Simulation summary

[r2SCANh] Sn2Cd3SSe4 (Imm2, #44), constrained to the Zn2Cd3SSe4 lattice: theoretical min. direct gap = 1.453 eV
[BLYP+D3(BJ)] InGa2Al2As5 (indium gallium aluminum arsenide) (I-4m2, #119): theoretical min. direct gap = 0.701 eV
[DD-RSH-CAM] Sr2Ca2Sb2S (I4/mmm, #139): theoretical min. direct gap = 1.843 eV
[GAM] Ba2PSbO6 (Fm-3m, #225): theoretical min. direct gap = 2.459 eV